Ca3SnF2 (Pnma), temperature: 600, bands: hse06, carriers: holes, doping: 19 by r²SCAN's bands fitted to HSE06's (with spin-orbit coupling) => bandgap of the input band structure (HSE06 with SOC) 1.38 eV
Al₂Ge₂O₇ (C2/c) by DFT-PBEsol => net magnetic moment μ 0.0 μB/atom
CoTaTe₅ (Cmcm) by r²SCAN+rVV10 => B0 42 GPa
Ba₃Fe₂O₆ (I4/mmm) by DFT-r2SCAN => net magnetic moment μ 0.0 μB/atom